Computed values

Task: estimate the r2SCAN+U result for monoclinic NaFePt2O6 (No. 11).
Answer: volume 13.3 Å³/atom